DFT results

silver titanium chloride (Ag₂TiCl₆) (R3̄); r²SCAN+D3(BJ); ΔHf -1.31 eV atom⁻¹